Calculated properties

Q: What does r²SCAN+rVV10 give for a short-circuited W(110)/Hf0.5Zr0.5O2(001)/W(110) capacitor with a polar Pca2_1 film (8 cation planes thick, ordered alloy, bcc W strained to fit the film, abrupt single-domain model, polarization counted from cubic fluorite, with 1 O removed for each outermost cation at its top interface, polarized toward the top interface) (remark: not checked against measurements)?
A: The change in the top electron barrier on going from the stoichiometric to the off-stoichiometric interface is -1.43 eV.

Task: estimate the TASK on r²SCAN+rVV10 geometries result for a short-circuited Ru(0001)/Hf0.5Zr0.5O2(111)/Ru(0001) capacitor with a polar Pca2_1 film (6 cation layers, ordered alloy, hcp Ru strained to match the film, abrupt interfaces, single domain, P referenced to cubic fluorite, 1/2 extra N per outermost cation at the top interface, P pointing toward that interface) (remark: not checked against measurements).
Answer: change in the top electron barrier on going from the stoichiometric to the off-stoichiometric interface 0.16 eV

Q: What does TASK on r²SCAN+rVV10 geometries give for a short-circuited Mo(110)/Hf0.5Zr0.5O2(001)/Mo(110) capacitor with a polar Pca2_1 film (8 cation planes thick, ordered alloy, bcc Mo strained to fit the film, abrupt single-domain model, polarization counted from cubic fluorite, with 1 O removed for each outermost cation at its top interface, polarized away from the top interface) (remark: not checked against measurements)?
A: The change in the top electron barrier on going from the stoichiometric to the off-stoichiometric interface is -0.28 eV.

Task: estimate the PBEsol on r²SCAN+rVV10 geometries result for a shorted capacitor of tetragonal (P4mm) BaTiO3 (001) between RuO2-ended SrRuO3(001) electrodes (17 cation planes thick, ending in BaO, cubic perovskite SrRuO3 strained to fit the film, abrupt single-domain model, with Pb in place of all the outermost cations at its top interface, polarized toward the top interface) (remark: not checked against measurements; sensitive to spin; a band edge may be pinned at the Fermi level; sensitive to spin in the reference capacitor).
Answer: change in the top electron barrier on going from the stoichiometric to the off-stoichiometric interface 0.03 eV